Simulation summary

Calculations on a complex of the H interstitial and an O-on-N substitution in h-BN (at the measured lattice, charge +1, spin 1/2, about Cs symmetry, nucleus: B with 3 N at 1.44 to 1.46 Å, 2.35 Å from the atom with the most spin, mean of 2 alike) with r2SCAN on HSE06 geometries (remark: in a test radical the isotropic part was over 25% off the all-electron value) yield an isotropic ¹¹B hyperfine coupling constant of -4.20 MHz and a ¹¹B anisotropic hyperfine constant b (A∥ = a + 2b) of 1.17 MHz.